{"compound": "HZO", "space_group": "Pc", "system": "tungsten–scandium complex (W_{Hf}–Sc_{Hf}), ordered alloy, lowest-energy configuration for each charge state", "method": "r2SCAN", "remark": "the supercell may bias an open shell's anisotropy; not checked against measurements", "lowest eigenvalue of the elastic dipole tensor in charge state 0 (positive for lattice expansion) [eV]": -6.7, "intermediate principal elastic dipole component, charge 0 (sign convention: positive = expansive) [eV]": -4.7, "largest principal value of the elastic dipole tensor in charge state 0 (positive for lattice expansion) [eV]": -3.1}
{"compound": "gas-phase EI fragmentation pathway MgCl(NiPr2) + e⁻ → Mg(NiPr2) + Cl⁺ + 2e⁻", "method": "B2GP-PLYP-D3(BJ)//ωB97X-D3(BJ)", "remark": "not checked against measurements", "thermodynamic threshold (T = 0 K) [eV]": 17.79}
{"compound": "(0001)-oriented β-Si3N4 with 6.0 NH2 and 6.0 NH surface species per nm²", "system": "band of the C-H stretch of CH2 bonded to two C (the higher in wavenumber of 2 such; one mode per cell) at the reacting site after the step Ru(chd)(CO)3 → Ru(chd)(CO)2* + CO (chd = 1,3-cyclohexadiene), simulation cell of 1.5 nm²", "method": "rev-vdW-DF2", "remark": "such values missed their lab check in r2SCAN+rVV10; the product may have lower forms", "harmonic vibrational wavenumber ν̃ [1/cm]": 2971}
{"compound": "amorphous oxide with a metal composition of In:Ga:Zn = 5:1:3", "system": "O atom (bonded to 4 In; 3.16 Å from the defect) at interstitial H (charge -1; as H on metal; nearest metals In at 1.8 Å, In at 2.0 Å, Zn at 2.5 Å, Zn at 2.7 Å and In at 2.9 Å)", "method": "r2SCAN", "remark": "such values missed their lab check; a learned potential made the glass; usually not the lowest form at this charge", "¹⁷O QCC (C_Q) [MHz]": -1.41, "EFG asymmetry parameter η": 0.56}
{"compound": "crystalline ZnTe (F-43m) containing 6.25 Cl_Te impurities per hundred Te sites (1.1×10²¹ cm⁻³)", "system": "without spin-orbit coupling, r2SCAN+rVV10 cell size and shape kept as before doping, periodically spaced neutral dopants", "method": "TASK on r2SCAN geometries", "remark": "not checked against measurements", "Ω_cell × rms electron–dopant matrix element Mkk′ for k and k′ 1.03 Å⁻¹ apart at 0.39 eV from the band edge [eV Å³]": 100}
{"compound": "amorphous Ga-Zn oxide (Ga:Zn = 5:1)", "system": "O atom (neighbours Ga at 1.79 Å (which has 3 O), Ga at 1.82 Å (4 O), Zn at 2.08 Å (5 O); 3.11 Å from the defect) at an O vacancy with one H 2.2 Å away (charge 0; as H on metal; the missing O was bonded to 2 Ga and 1 Zn; the metals nearest to the vacant site are Ga at 1.8 Å, Ga at 2.0 Å, Zn at 2.4 Å, Ga at 3.1 Å and Ga at 3.1 Å)", "method": "r2SCAN", "remark": "not checked against measurements; a learned potential made the glass; this form is never the stable one in HSE06", "¹⁷O isotropic hyperfine coupling constant [MHz]": -11.1, "principal ¹⁷O HFCC (smallest in magnitude) [MHz]": 1.4, "¹⁷O hyperfine principal value (intermediate in magnitude) [MHz]": 1.8, "largest-magnitude principal value of the ¹⁷O hyperfine tensor [MHz]": -36.5}
{"compound": "t-phase Hf0.5Zr0.5O2 (P42/nmc) with 6.25% Pr (cation-site basis) and 1.56% compensating O vacancies (O-site basis)", "system": "stress-free, Hf15Zr15Pr2O63 SQS supercell, one configuration", "method": "LDA", "remark": "the same calculation in r2SCAN+rVV10 missed its lab check; the tetragonal cell is distorted, and is tetragonal only on average", "average low-frequency dielectric constant at constant strain": 42.7, "smallest principal value of εr^S (static)": 23.5, "intermediate principal component of the static permittivity tensor (clamped)": 45.2, "largest principal static dielectric constant at fixed strain": 59.4}
{"compound": "bixbyite yttrium oxide", "system": "vacancy–nitrogen complex (V_{Y}–N_{O}), charge 0, spin 1, on the Y site with 6 O at a mean 2.28 Å, about C1 symmetry, nucleus: N with 1 O at 1.26 Å and 2 Y at 2.70 to 2.75 Å, part of the defect and with the most spin", "method": "HSE06", "a_iso(¹⁴N) [MHz]": 22.1, "¹⁴N anisotropic hyperfine constant b (A∥ = a + 2b) [MHz]": -18.4, "e²Qq/h (¹⁴N) [MHz]": 2.03, "EFG asymmetry parameter η": 0.42, "N↑ − N↓ in the atom's Voronoi cell [electrons]": 1.342, "s contribution to the site's PAW-sphere spin magnetisation [electrons]": 0.032}
{"compound": "AlMo3", "space_group": "Pm-3n", "system": "silver incorporated on the molybdenum sublattice, element-rich limits at μi = μi(pure element) or where a vacancy formation energy reaches zero, other compounds neglected", "method": "PBEsol on r2SCAN geometries", "remark": "not checked against measurements", "dissolution energy of Ag from bulk Ag (Mo-rich) [eV]": 2.36, "dissolution energy of Ag from bulk Ag (Al-rich) [eV]": 2.04}
{"compound": "clean α-Al2O3(0001)", "system": "surface Al atom (bonded to 3 O, and to I of the adsorbate; 0.4 Å above the adsorbate-free surface's top heavy atom; one of 3 alike) beside intact adsorbed TiI4, surface coverage 0.73 nm⁻²", "method": "r2SCAN+rVV10", "remark": "partly dissociated, with a bond stretched by over 18%; at best metastable, as a reacted form is lower", "distance from Al to its nearest bonded O neighbour [angstrom]": 1.70, "maximum Al–O bond length [angstrom]": 1.83, "Al–I bond length to the adsorbate [angstrom]": 2.61}
{"compound": "rutile SnO2", "space_group": "P42/mnm", "system": "Al on Sn's site next to Ta on Sn's site, in its lowest form at each charge", "method": "HSE06", "remark": "the supercell may bias an open shell's anisotropy; not checked against measurements", "variation in defect formation energy with Fermi level at the top of the valence band, charge state +1, isotropic volume change of -1.5% [meV]": -175, "variation in defect formation energy with Fermi level at the top of the valence band, charge state +1, isotropic volume change of +1.5% [meV]": 163, "formation enthalpy change of the defect in charge state +1 with -2% equibiaxial strain in the (001) plane, Fermi energy at the valence-band edge [meV]": -212, "formation enthalpy change of the defect in charge state +1 with +2% equibiaxial strain in the (001) plane, Fermi energy at the valence-band edge [meV]": 145, "formation energy change ΔE_form at the VBM for defect charge +1 (uniaxial stress ∥ [100], -1% strain) [meV]": -22, "formation energy change ΔE_form at the VBM for defect charge +1 (uniaxial stress ∥ [100], +1% strain) [meV]": 17}
{"compound": "the reaction 5 Ni(CH2CHCH2)Cp(g) + 8 AlCl3(g) + 29/2 H2(g) → Ni5Al3(s) + 5 AlCp(g) + 5 C2H2(g) + 5 CH4(g) + 24 HCl(g)", "method": "CCSD(T) with measured sublimation enthalpies and rev-vdW-DF2's formation energy of the solid", "reaction enthalpy ΔH at T = 298 K [eV]": 28.79}